First-principles data

| Formula | Symmetry | Case | Method | Result |
|---|---|---|---|---|
| XeF2 | I4/mmm | ε_[001] = -0.75%, uniaxial | r2SCAN+D3(BJ) | hole effective mass m_h* harmonically averaged over directions 1.501 m₀ |
| RhC6N6H3 | P-31m | biaxially strained by +1.2% in the (0001) plane | DFT-r2SCAN | hole effective mass m_h* harmonically averaged over directions 2.872 m₀; E_strained − E_unstrained 0.198 meV atom⁻¹; mean biaxial stress (tension positive) 0.192 GPa |